Computed values

GGA-PBEsol gives an AlNi2V(110) slab (space group P4/mmm) (9.3 Å film) a mean nearest-neighbour distance of 2.418 Å, a separation of the film's two opposite outermost atomic planes of 7.952 Å and a closest atom–atom distance of 2.337 Å.

MGGAC gives an AsAuTe4(010) slab (space group C2/m) (6.3 Å film) an electron affinity (EA) of 5.15 eV.

r²SCAN gives a Pd3Ta(001) slab (space group P21/m) (9.0 Å film) a density of states within about 0.2 eV of the Fermi energy of 0.685 states/eV per atom.

r²SCAN gives a Mg-on-In substitution (Mg_In) (site 5 of 5) in In5Sb3SnTe (space group P1) (1 in 15) a substitution energy of -0.10 eV.

HSE gives a neutral native O interstitial (O_i) in Cd2MgO8Zn5 (space group Pm) (32-atom cell) a maximum atomic displacement in the host lattice of 0.943 Å.

GGA-PBEsol gives a neutral Se vacancy (Vac_Se) (next to 2 Mo and 1 V) in a sheet of MoPtSe6V (27-atom cell) a work function Φ of 5.26 eV.

GGA-PBEsol predicts that a neutral Ta-on-Hf antisite defect (Ta_Hf) in Hf3N8TaZr3 (space group R-3m) (30-atom cell) has a density of states within about 0.4 eV of the Fermi energy of 0.304 states/eV per atom.

PET-MAD-S 1.6 (machine-learned potential) predicts that a neutral La vacancy (V_La) (14-fold site) in GaLa5Pd2 (space group Fmmm) (32-atom cell, from the pure elements) has a defect formation energy of 0.90 eV.

r²SCAN predicts that an Au-on-Pd substitution (Au_Pd) in Ni6Pd (space group I4/mmm) (1 in 5) has a lattice parameter a of 2.549 Å, a lattice constant c of 24.37 Å, a mean distance between the dopant and its 12 nearest neighbours of 2.632 Å and a ΔV_atom/V_atom of 0.677 %.

r²SCAN gives a neutral Si-on-V antisite in VNi2Si3 (space group P-4m2) (24-atom cell) a density of states within about 0.4 eV of the Fermi energy of 0.423 states/eV per atom, a spin polarisation of the electronic states near the Fermi level of 37.53 %, a net magnetic moment of the simulation cell (spin only) of 2.561 μ_B and a maximum local spin moment of 1.394 μ_B.

HSE12s gives a Bi-on-Ca substitution (Bi_Ca) in CaO4Ti2 (space group Cmcm) (1 in 6) a density of states within about 0.4 eV of the Fermi energy of 0.110 states/eV per atom.

r²SCAN predicts that Pb substituting for Ga in Na3GaF6 (space group R-3) (1 in 4) has a lattice parameter a of 5.690 Å, a lattice constant c of 14.16 Å, a mean distance between the dopant and its 6 nearest neighbours of 2.208 Å and a ΔV_atom/V_atom of 6.122 %.